When In on Hf's site next to In on Hf's site in monoclinic HfO2 (P21/c) (charge -1, spin 1/2, about C1 symmetry, nucleus: Hf with 7 O at 2.04 to 2.27 Å, 4.78 Å from the atom with the most spin) is calculated with PBEsol on HSE06 geometries (remark: this charge is never the stable one), the Voronoi spin population of the atom is 0.001 electrons.